Calculated properties

At the DFT (r2SCAN) level, Au₆CuInNi (P1, triclinic) shows a bulk modulus B0 of 148 GPa.

According to DFT (r2SCAN), Pd11Ag24Sb (Cm) has a bulk modulus B0 of 122 GPa.

According to DFT (r2SCAN), Y4ThN5 (I4/m) has a bulk modulus B0 of 172 GPa.

At the r²SCAN+U level, BiNdO₃ (P4/nmm, tetragonal) shows a bulk modulus B0 of 49 GPa.

At the DFT (r2SCAN) level, AlF₈Li₅ (P4₃32, cubic) shows a bulk modulus B0 of 63 GPa.

According to DFT (r2SCAN), BiRuS (Pbca, orthorhombic) has a bulk modulus B0 of 128 GPa.

According to DFT (r2SCAN), C₅Ta₃Ti₃ (Cm, monoclinic) has a bulk modulus B0 of 244 GPa.

At the DFT (r2SCAN) level, copper(I) tetrathiophosphate (Cu₃PS₄) (P-43m, cubic) shows a bulk modulus B0 of 88 GPa.

According to r²SCAN+rVV10, HgNa₂Po₂Sr₂Te (R-3m, rhombohedral) has a bulk modulus B0 of 29 GPa.

At the DFT-PBEsol level, Ba3SrGe2 (P21/m) shows a bulk modulus B0 of 26 GPa.

At the DFT (r2SCAN) level, Cr3C6Te4 (P-3m1) shows a bulk modulus B0 of 50 GPa.

According to DFT-PBEsol, BiPr₂Pt₂Y₃ (I-42m, tetragonal) has a bulk modulus B0 of 63 GPa.